First-principles data

## Zr6IrTe2 [No. 157], tungsten replacing zirconium (14-fold site), 1 in every 18 substituted
r²SCAN+SOC results
DOS near EF (about ±0.4 eV): 0.614 states/eV per atom

## Co3CuAl4 [No. 123], germanium replacing aluminum (13-fold site), 1 in every 16 substituted
r²SCAN results
remark: doubtful: the cells may be in different spin or electronic states, so their differences needn't come from the stated change
DOS near EF (about ±0.4 eV): 0.310 states/eV per atom
total magnetic moment per cell: 2.834 μ_B

## D88 V5Si3, chromium replacing vanadium (8-fold site), 1 in every 20 substituted
SG4 results
DOS near EF (about ±0.4 eV): 0.950 states/eV per atom

## Sc4P3Te [No. 194], neutral phosphorus-site vacancy (site 1 of 2), cell size N_atoms = 48
HSE06 results
DOS near EF (about ±0.4 eV): 0.260 states/eV per atom